compound	space group	functional	elastic tensor component C44 [GPa]	Poisson's ratio from the Hill-averaged bulk and shear moduli	longitudinal acoustic velocity (polycrystalline average) [km/s]	transverse acoustic velocity v_T in polycrystalline form [km/s]	θ_D^el [K]
Al5Co2Ir2Rh	P4/mmm, #123	MACE-MPA-0 (machine-learned potential)	125.1	0.280	6.237	3.450	488.7